Relaxed structures from a DFT study of interstitial Ni at the Ga core of the perfect 60° dislocation in GaP (F-43m)

They can include metastable forms and reference structures, such as a clean host or a free molecule. Learned potentials proposed many of the starting structures, and made any amorphous part.

The defect in the dipole's cell (Ga288NiP288, charge -2), relaxed in r2SCAN:
577
Lattice="18.2202 -18.9769 -0.8794 21.7806 18.9769 0.4988 0 0 15.4207" pbc="T T T"
P 23.821 -0.404 -0.227
P 22.137 -3.557 0.009
Ga 17.621 -2.77 -0.012
Ga 24.364 -2.74 0.028
P 20.068 -6.722 0.148
Ga 22.288 -5.926 0.13
P 15.471 -3.61 0.071
P 19.853 -16.207 0.19
Ga 22.14 -15.41 0.19
P 22.297 -13.037 0.218
Ga 17.85 -12.256 0.247
Ga 24.57 -12.273 0.236
P 17.9 -9.893 0.248
P 24.622 -9.877 0.215
Ga 20.116 -9.089 0.206
P 26.881 -6.641 0.197
Ga 15.633 -5.959 0.206
P 29.177 -3.279 0.161
Ga 15.469 -15.433 0.251
P 15.635 -13.071 0.306
Ga 26.877 -9.06 0.255
Ga 29.135 -5.73 0.253
P 10.663 -0.66 0.267
Ga 13.518 -9.132 0.363
P 13.469 -6.8 0.363
Ga 11.188 -2.93 0.387
P 11.324 -9.911 0.486
Ga 31.623 -2.593 0.452
Ga 9.108 -6.135 0.59
P 38.921 -0.424 0.619
P 6.885 -6.782 0.697
P 9.1 -3.846 0.708
P 32.147 -0.275 0.7
Ga 34.479 0.409 0.669
Ga 4.987 -2.747 0.843
Ga 28.875 0.888 0.82
P 35.027 2.74 0.814
Ga 33.101 6.748 0.928
P 5.528 -0.427 1.034
Ga 7.875 0.298 1.043
Ga 1.187 0.423 1.002
Ga 30.873 3.763 0.974
P 30.885 6.076 1.03
P 8.49 2.633 1.107
Ga 28.665 9.88 1.131
P 28.664 3.159 1.211
Ga 10.912 3.322 1.232
P 10.88 5.778 1.213
Ga 26.479 6.843 1.232
P 13.134 9.087 1.233
P 26.448 9.163 1.235
P 24.328 5.955 1.315
Ga 13.127 6.663 1.283
P 19.876 9.078 1.332
Ga 15.392 9.876 1.302
Ga 22.092 9.886 1.31
P 22.149 12.249 1.335
P 15.459 12.264 1.302
Ga 17.729 13.034 1.346
Ga 24.363 13.073 1.301
P 15.622 2.727 1.414
Ga 17.84 3.541 1.443
Ga 24.468 3.597 1.372
P 17.695 5.912 1.362
Ga 19.914 6.71 1.361
P 17.931 15.399 1.398
P 24.538 15.429 1.374
Ga 20.213 16.211 1.412
P 13.864 -0.513 1.5
P 22.31 2.757 1.462
Ga 16.013 0.368 1.596
P 20.517 -0.422 1.68
P 26.963 -0.369 1.653
Ga 22.687 0.408 1.671
P 18.76 -3.575 1.938
Ga 20.95 -2.769 1.903
P 25.619 -3.493 1.995
Ga 14.349 -2.813 1.98
Ga 27.898 -2.573 2.036
Ga 18.777 -15.408 2.123
Ga 21.187 -12.244 2.146
P 21.242 -9.872 2.135
Ga 23.483 -9.082 2.132
P 16.741 -6.751 2.133
P 23.453 -6.702 2.072
Ga 18.932 -5.937 2.067
Ga 25.691 -5.871 2.105
P 16.535 -16.235 2.156
P 18.947 -13.043 2.165
Ga 14.56 -12.275 2.246
P 27.999 -9.911 2.2
Ga 16.794 -9.108 2.18
P 30.272 -6.609 2.207
P 14.599 -9.925 2.275
Ga 12.371 -6.037 2.307
Ga 32.565 -5.877 2.34
P 12.258 -3.716 2.293
Ga 10.223 -9.167 2.434
P 32.732 -3.499 2.374
Ga 35.073 -2.753 2.448
P 10.203 -6.86 2.491
P 35.611 -0.424 2.534
Ga 37.876 0.395 2.545
Ga 5.846 -5.968 2.649
P 5.936 -3.629 2.746
Ga 8.148 -2.974 2.675
Ga 31.029 0.55 2.762
Ga 33.997 3.565 2.76
P 34.137 5.916 2.834
P 2.218 -0.395 2.928
P 31.788 2.847 2.881
P 8.767 -0.707 2.995
Ni 28.716 -0.07 2.97
Ga 4.507 0.413 2.96
P 5.012 2.754 2.995
Ga 7.364 3.477 3.03
Ga 29.786 6.825 2.978
P 29.77 9.139 3.033
P 7.465 5.876 3.05
P 27.574 6.121 3.148
Ga 9.751 6.634 3.12
Ga 12.011 9.937 3.139
P 12.172 2.612 3.198
Ga 27.638 3.811 3.172
P 14.303 5.887 3.233
Ga 23.229 6.738 3.248
P 16.522 9.076 3.239
P 23.183 9.096 3.233
Ga 25.373 9.928 3.18
P 25.411 12.267 3.217
Ga 12.62 0.24 3.318
P 25.557 2.829 3.317
Ga 14.409 3.496 3.301
P 21.035 5.923 3.296
Ga 16.544 6.695 3.276
Ga 18.762 9.867 3.259
P 18.829 12.237 3.273
Ga 21.069 13.043 3.272
P 21.269 15.406 3.332
Ga 23.514 16.244 3.317
P 19 2.748 3.396
Ga 21.19 3.56 3.376
P 17.191 -0.428 3.571
P 23.817 -0.403 3.644
Ga 19.367 0.392 3.572
Ga 25.949 0.498 3.557
Ga 17.621 -2.769 3.843
P 15.471 -3.61 3.926
P 22.129 -3.559 3.859
Ga 24.351 -2.74 3.858
P 19.851 -16.206 4.043
Ga 22.139 -15.41 4.044
P 20.067 -6.722 4.002
P 26.893 -6.642 4.048
Ga 22.286 -5.927 3.981
P 29.224 -3.276 4.033
Ga 15.48 -15.427 4.093
P 22.297 -13.036 4.073
Ga 17.853 -12.254 4.099
Ga 24.571 -12.272 4.091
P 17.901 -9.891 4.102
P 24.624 -9.875 4.07
Ga 20.117 -9.088 4.059
Ga 26.881 -9.061 4.11
Ga 15.633 -5.958 4.06
Ga 29.153 -5.735 4.11
P 10.663 -0.661 4.123
P 15.64 -13.067 4.157
Ga 13.518 -9.13 4.215
P 13.469 -6.8 4.217
Ga 11.187 -2.931 4.242
P 11.324 -9.908 4.339
Ga 31.691 -2.617 4.313
Ga 9.108 -6.137 4.446
P 38.904 -0.417 4.475
P 32.375 -0.329 4.493
Ga 34.62 0.398 4.482
P 6.885 -6.787 4.552
P 9.099 -3.847 4.564
Ga 4.988 -2.747 4.698
P 35.048 2.745 4.654
Ga 30.867 3.806 4.824
Ga 33.103 6.752 4.778
P 5.532 -0.428 4.888
Ga 7.878 0.298 4.898
Ga 1.178 0.424 4.858
P 30.881 6.105 4.885
P 8.491 2.632 4.963
P 28.711 3.034 5.047
Ga 28.666 9.874 4.986
Ga 10.912 3.322 5.087
P 10.88 5.777 5.068
Ga 13.126 6.663 5.138
Ga 26.488 6.831 5.093
P 13.134 9.086 5.087
P 26.452 9.153 5.096
Ga 29.246 0.762 5.174
Ga 24.461 3.606 5.233
P 17.694 5.911 5.218
P 24.329 5.96 5.178
Ga 19.913 6.71 5.218
P 19.875 9.077 5.188
Ga 15.392 9.878 5.156
Ga 22.092 9.885 5.168
P 22.15 12.248 5.192
P 15.457 12.267 5.156
Ga 17.727 13.037 5.201
Ga 24.363 13.073 5.16
P 24.54 15.429 5.231
P 15.621 2.726 5.27
P 22.309 2.756 5.323
Ga 17.839 3.54 5.3
P 17.928 15.403 5.255
Ga 20.209 16.216 5.267
P 13.862 -0.514 5.356
P 20.517 -0.42 5.543
P 27.22 -0.335 5.467
Ga 16.011 0.367 5.453
Ga 22.687 0.405 5.53
P 18.761 -3.573 5.793
P 25.586 -3.507 5.83
Ga 14.348 -2.814 5.835
Ga 20.951 -2.767 5.756
P 23.452 -6.704 5.924
Ga 18.935 -5.933 5.922
Ga 25.692 -5.885 5.948
Ga 27.845 -2.63 5.857
P 16.532 -16.232 6.009
Ga 18.776 -15.407 5.978
P 18.946 -13.042 6.019
Ga 21.187 -12.244 6.001
P 21.241 -9.872 5.989
Ga 16.802 -9.099 6.035
Ga 23.483 -9.084 5.986
P 16.744 -6.745 5.988
Ga 14.582 -12.254 6.1
P 14.608 -9.91 6.129
P 28 -9.913 6.055
P 30.278 -6.618 6.067
P 12.258 -3.718 6.148
Ga 12.371 -6.039 6.162
Ga 32.569 -5.887 6.204
Ga 10.223 -9.171 6.29
P 10.202 -6.863 6.346
P 32.743 -3.51 6.253
Ga 35.08 -2.755 6.313
P 35.61 -0.424 6.421
Ga 37.879 0.397 6.421
Ga 31.326 0.636 6.4
Ga 5.846 -5.971 6.504
Ga 8.146 -2.975 6.531
P 5.935 -3.631 6.602
Ga 34.064 3.617 6.603
P 31.873 2.925 6.707
P 34.163 5.954 6.684
P 2.223 -0.392 6.777
Ga 4.509 0.414 6.812
P 5.012 2.755 6.849
Ga 29.792 6.822 6.842
P 8.764 -0.708 6.853
Ga 7.364 3.478 6.884
P 7.465 5.876 6.905
P 29.769 9.136 6.893
Ga 27.662 3.748 6.99
P 27.595 6.07 6.996
Ga 9.751 6.632 6.975
Ga 12.013 9.93 6.996
Ga 25.375 9.921 7.038
P 12.17 2.611 7.054
P 14.301 5.886 7.089
Ga 16.542 6.694 7.13
Ga 23.228 6.738 7.108
P 16.521 9.074 7.092
P 23.182 9.096 7.092
Ga 18.761 9.867 7.114
P 18.829 12.236 7.126
P 25.411 12.262 7.074
Ga 21.068 13.045 7.126
Ga 12.618 0.239 7.173
P 25.571 2.809 7.161
Ga 14.407 3.495 7.157
Ga 21.19 3.559 7.234
P 21.035 5.923 7.153
P 21.271 15.407 7.184
Ga 23.514 16.247 7.17
P 19 2.748 7.253
P 17.189 -0.428 7.428
Ga 19.364 0.392 7.429
Ga 26.049 0.489 7.368
P 23.892 -0.402 7.472
P 22.131 -3.557 7.713
Ga 17.62 -2.769 7.698
Ga 24.354 -2.746 7.714
Ga 22.29 -5.926 7.836
P 15.47 -3.609 7.781
P 19.855 -16.204 7.897
Ga 22.14 -15.409 7.899
P 22.297 -13.036 7.928
Ga 24.571 -12.273 7.946
P 24.623 -9.877 7.924
Ga 20.119 -9.087 7.915
P 20.07 -6.72 7.857
P 26.886 -6.645 7.901
Ga 15.633 -5.958 7.915
P 29.18 -3.294 7.869
Ga 15.487 -15.426 7.952
P 15.643 -13.064 8.013
Ga 17.856 -12.253 7.955
P 17.903 -9.889 7.957
Ga 26.879 -9.065 7.964
Ga 29.143 -5.745 7.959
P 10.662 -0.663 7.978
Ga 13.519 -9.13 8.071
P 13.468 -6.8 8.073
Ga 11.187 -2.933 8.097
P 11.324 -9.91 8.195
Ga 31.641 -2.622 8.158
Ga 9.107 -6.14 8.301
P 38.934 -0.423 8.328
P 32.239 -0.298 8.337
Ga 34.554 0.414 8.339
P 6.884 -6.79 8.408
P 9.099 -3.85 8.418
P 35.048 2.752 8.512
Ga 4.986 -2.746 8.554
Ga 33.108 6.749 8.635
P 5.525 -0.426 8.746
Ga 1.195 0.425 8.712
Ga 30.901 3.776 8.678
P 30.888 6.083 8.741
Ga 7.872 0.298 8.754
P 8.488 2.632 8.818
Ga 28.665 9.871 8.843
P 28.738 3.007 8.909
Ga 10.91 3.321 8.943
P 10.879 5.776 8.924
Ga 26.502 6.796 8.941
P 13.135 9.082 8.945
P 26.458 9.128 8.946
P 24.336 5.943 9.028
Ga 13.126 6.66 8.995
P 19.872 9.079 9.044
Ga 15.394 9.87 9.012
Ga 22.087 9.89 9.022
P 15.463 12.255 9.012
P 22.147 12.253 9.047
Ga 24.36 13.08 9.011
P 15.619 2.727 9.125
Ga 24.478 3.586 9.093
P 17.691 5.913 9.073
Ga 19.91 6.712 9.072
Ga 17.731 13.031 9.057
P 17.94 15.395 9.111
P 24.536 15.434 9.086
Ga 20.219 16.213 9.123
P 13.86 -0.514 9.211
P 22.32 2.75 9.172
Ga 17.836 3.541 9.154
Ga 16.009 0.367 9.307
P 20.54 -0.42 9.385
P 27.182 -0.343 9.371
Ga 22.721 0.4 9.365
P 18.762 -3.571 9.647
Ga 20.952 -2.767 9.611
P 25.584 -3.507 9.689
Ga 14.348 -2.814 9.69
Ga 27.848 -2.647 9.727
Ga 29.1 0.849 9.679
Ga 18.781 -15.405 9.833
P 21.242 -9.872 9.845
Ga 23.484 -9.084 9.842
P 16.745 -6.744 9.843
P 23.451 -6.703 9.78
Ga 18.936 -5.932 9.776
Ga 25.691 -5.887 9.806
P 16.54 -16.231 9.865
P 18.949 -13.04 9.875
Ga 21.189 -12.243 9.856
P 27.998 -9.913 9.911
Ga 16.803 -9.098 9.89
P 30.271 -6.615 9.919
Ga 14.585 -12.251 9.957
P 14.61 -9.908 9.985
Ga 12.37 -6.039 10.018
Ga 32.566 -5.892 10.047
P 12.258 -3.718 10.003
Ga 10.223 -9.172 10.146
P 32.738 -3.515 10.08
P 10.202 -6.864 10.202
Ga 35.08 -2.756 10.158
P 35.628 -0.426 10.235
Ga 37.892 0.399 10.252
Ga 31.393 0.657 10.35
Ga 5.846 -5.969 10.358
Ga 8.148 -2.975 10.385
P 5.936 -3.63 10.455
Ga 34.08 3.624 10.468
P 34.165 5.958 10.545
P 2.214 -0.391 10.643
P 31.883 2.944 10.592
P 8.766 -0.707 10.706
Ga 4.504 0.415 10.673
P 5.009 2.755 10.706
Ga 7.362 3.477 10.741
Ga 29.797 6.814 10.697
P 29.771 9.129 10.747
P 7.464 5.876 10.761
Ga 9.749 6.632 10.831
P 12.17 2.611 10.909
Ga 27.684 3.73 10.895
P 14.302 5.886 10.945
P 27.603 6.055 10.856
P 23.182 9.095 10.939
Ga 12.011 9.932 10.851
Ga 25.373 9.927 10.874
P 25.411 12.266 10.919
Ga 12.619 0.24 11.029
P 25.58 2.793 11.023
Ga 14.408 3.495 11.012
P 21.035 5.92 11.002
Ga 16.542 6.694 10.988
Ga 23.227 6.737 10.952
P 16.521 9.076 10.952
Ga 18.76 9.867 10.972
P 18.829 12.237 10.986
Ga 21.067 13.046 10.984
P 21.269 15.409 11.047
Ga 23.512 16.248 11.029
P 19.001 2.747 11.103
Ga 21.192 3.556 11.082
P 17.195 -0.428 11.277
P 23.86 -0.411 11.338
Ga 19.372 0.391 11.273
Ga 26.011 0.458 11.271
P 15.472 -3.609 11.637
P 22.126 -3.562 11.569
Ga 17.623 -2.769 11.554
Ga 24.347 -2.752 11.577
P 20.068 -6.722 11.712
Ga 22.287 -5.929 11.693
P 29.185 -3.287 11.732
P 19.847 -16.205 11.757
Ga 15.494 -15.425 11.809
Ga 22.136 -15.41 11.757
P 22.295 -13.037 11.785
Ga 17.858 -12.252 11.811
Ga 24.569 -12.273 11.802
P 17.903 -9.89 11.813
P 24.622 -9.877 11.781
Ga 20.118 -9.088 11.77
Ga 26.878 -9.063 11.82
P 26.884 -6.643 11.759
Ga 15.634 -5.958 11.771
Ga 29.142 -5.74 11.816
P 10.662 -0.662 11.833
P 15.646 -13.064 11.869
Ga 13.518 -9.131 11.928
P 13.469 -6.8 11.929
Ga 11.188 -2.932 11.952
Ga 31.666 -2.656 12.004
P 11.323 -9.911 12.052
Ga 9.108 -6.138 12.156
P 32.395 -0.377 12.154
P 38.891 -0.414 12.196
Ga 34.645 0.398 12.181
P 6.885 -6.787 12.261
P 9.099 -3.848 12.273
Ga 4.988 -2.747 12.408
P 35.063 2.748 12.37
Ga 33.102 6.748 12.496
P 5.53 -0.427 12.6
Ga 7.876 0.298 12.608
Ga 1.17 0.425 12.575
Ga 30.863 3.773 12.561
P 30.881 6.082 12.604
P 8.49 2.633 12.673
Ga 28.667 9.873 12.695
P 28.721 2.97 12.831
Ga 10.911 3.322 12.798
P 10.88 5.778 12.779
Ga 13.126 6.663 12.85
Ga 26.484 6.836 12.77
P 13.133 9.087 12.8
P 26.45 9.157 12.785
Ga 24.471 3.601 12.937
P 17.694 5.911 12.927
P 24.33 5.956 12.873
Ga 19.914 6.709 12.925
P 19.875 9.076 12.897
Ga 15.391 9.879 12.869
Ga 22.091 9.885 12.874
P 22.15 12.248 12.9
P 15.454 12.269 12.87
Ga 17.724 13.038 12.914
Ga 24.363 13.074 12.864
P 24.54 15.429 12.939
P 15.622 2.726 12.979
P 22.315 2.755 13.023
Ga 17.839 3.539 13.008
P 17.924 15.406 12.97
Ga 20.206 16.219 12.981
P 13.864 -0.513 13.065
P 20.521 -0.423 13.239
P 27.176 -0.345 13.226
Ga 16.015 0.367 13.16
Ga 22.692 0.404 13.224
P 18.764 -3.573 13.504
Ga 14.349 -2.813 13.545
Ga 20.955 -2.768 13.471
P 23.447 -6.707 13.637
Ga 18.935 -5.933 13.633
P 25.575 -3.512 13.55
Ga 27.828 -2.634 13.58
P 16.526 -16.234 13.731
Ga 18.772 -15.409 13.695
P 18.944 -13.044 13.733
Ga 21.185 -12.246 13.713
P 21.239 -9.875 13.701
Ga 16.802 -9.099 13.746
Ga 23.48 -9.086 13.699
P 16.745 -6.745 13.699
Ga 25.685 -5.888 13.666
Ga 29.106 0.796 13.719
Ga 14.583 -12.254 13.811
P 14.609 -9.91 13.84
P 27.998 -9.911 13.767
P 30.268 -6.609 13.778
Ga 12.373 -6.036 13.873
Ga 32.56 -5.879 13.915
P 12.259 -3.715 13.858
Ga 10.226 -9.165 14.002
P 32.723 -3.499 13.965
Ga 35.064 -2.749 14.023
P 10.204 -6.858 14.057
Ga 37.85 0.397 14.141
Ga 31.435 0.594 14.058
Ga 5.846 -5.969 14.212
Ga 8.148 -2.974 14.24
P 35.565 -0.416 14.156
P 5.936 -3.63 14.311
Ga 34.067 3.617 14.321
P 31.884 2.902 14.43
P 34.165 5.952 14.399
P 2.219 -0.394 14.49
Ga 4.507 0.414 14.523
P 8.766 -0.706 14.561
P 5.011 2.754 14.56
Ga 7.363 3.478 14.595
P 7.465 5.876 14.616
Ga 29.793 6.83 14.554
P 29.775 9.144 14.603
Ga 27.649 3.867 14.693
P 27.571 6.16 14.697
Ga 9.75 6.634 14.686
Ga 12.01 9.936 14.707
Ga 25.374 9.924 14.734
P 12.172 2.612 14.764
P 14.303 5.887 14.799
Ga 16.544 6.695 14.841
Ga 23.23 6.737 14.809
P 16.522 9.076 14.804
P 23.183 9.095 14.796
Ga 18.762 9.867 14.824
P 18.829 12.236 14.836
P 25.412 12.264 14.777
Ga 21.069 13.044 14.836
Ga 12.621 0.24 14.883
P 25.578 2.838 14.863
Ga 14.409 3.496 14.867
Ga 21.191 3.557 14.938
P 21.036 5.921 14.858
P 21.27 15.407 14.895
Ga 23.514 16.244 14.881
Ga 25.948 0.493 15.039
P 19 2.747 14.959
P 17.192 -0.428 15.134
Ga 19.368 0.392 15.133
